Calculated properties

| formula | case | theory | remark | reaction enthalpy at 298 K [kJ/mol] |
|---|---|---|---|---|
| Co(TMEDA)Cl₂ + Si₂H₆ → CoH(TMEDA)Cl + SiH₃SiH₂Cl (ligand exchange, gas phase) | tmeda: tetramethylethylenediamine | PW6B95-D3(BJ)//ωB97X-D3(BJ) | not checked against measurements | 99.5 |